Formula & Symmetry & System & Theory & Remark & Result \\
\hline
Pb$_{4}$SSe$_{2}$Te & No. 8 & biaxially strained by -0.75% in the (100) plane & PBEsol & - & longest Se bond length in the first coordination shell 3.087 Å; lattice strain Δd/d$_{0}$ of the (100) planes 0.831 % \\
BaCaF$_{4}$ & No. 123 & +3% biaxial strain parallel to (001), zero out-of-plane strain & PBE & - & computed smallest valence-to-conduction band gap at the same k-point 6.167 eV \\
Na$_{3}$CuO$_{2}$ & No. 72 & biaxially strained by -1.6% in the (001) plane & PET-OMat-S (machine-learned potential) & - & elastic strain energy 2.664 meV per atom; ⟨σ$_{∥}$⟩ (tension positive) -1.966 GPa \\
WMoSe$_{4}$ & - & 2D form, in-plane strain: +3%, biaxial & MACE-MPA-0 (machine-learned potential) & - & lowest ω$_{opt}$(Γ) (< 0 if imaginary) 89.36 cm⁻¹ \\
La$_{2}$YAlO$_{6}$ & No. 187 & - & r²SCAN & doubtful & electron effective mass m* 0.80 m_e \\
SnSiO4 & P21212 & - & MACE-MPA-0 (machine-learned potential) & - & lowest ω$_{opt}$(Γ) (< 0 if imaginary) 161.2 cm⁻¹ \\
tritungsten carbide (W$_{3}$C) & No. 62 & biaxially strained by -1.6% in the (010) plane & LDA & - & volume 12 Å³ per atom \\
PtMn3 & Pm-3m & on the lattice of PtNi3 & PBEsol & - & net magnetic moment μ 0.4 μB per atom \\
NiAl$_{2}$ & No. 71 & -2.4% biaxial strain parallel to (001), zero out-of-plane strain & PBE & - & DOS near E$_{F}$ (about ±0.2 eV) 0.277 states/eV per atom; Fermi-surface average of v$_{F}$ 7.433 10⁵ m/s; elastic strain energy 13.43 meV per atom; ⟨σ$_{∥}$⟩ (tension positive) -6.757 GPa \\
CdPb$_{3}$TeSe$_{3}$ & No. 8 & - & optB88-vdW & doubtful: it includes the strain energy of another functional's geometry & ΔH$_{f}$ -0.5 eV atom⁻¹ \\
Ag3Cu3Sn2 & Pm & -2% biaxial strain in the (001) plane & PBEsol & - & volume 16 Å³ per atom \\
ZrSiCSn & No. 25 & - & LAK & doubtful: it includes the strain energy of another functional's geometry & ΔH$_{f}$ 0.4 eV atom⁻¹ \\
SiSn & No. 8 & +2% biaxial strain parallel to (010), zero out-of-plane strain & PET-OMAD-S (machine-learned potential) & - & elastic strain energy 8.413 meV per atom; ⟨σ$_{∥}$⟩ (tension positive) 2.435 GPa \\
V$_{9}$CoC$_{6}$ & No. 87 & - & PBE & - & largest atomic spin magnetic moment 0.000 μ_B \\
FeCo$_{2}$Pt & No. 25 & uniaxial ε_[010] = +2.4%, ε$_{⊥}$ = 0 & LDA (VWN) & - & DOS near E$_{F}$ (about ±0.2 eV) 0.985 states/eV per atom; electron spin polarization in an energy window around E$_{F}$ -53.64 %; largest atomic spin magnetic moment 2.708 μ_B \\
YSc2InN4 & Pmm2 & +2.4% biaxial strain in the (001) plane, other dimensions held & HSEsol & - & computed E$_{gap}$ 1.7 eV \\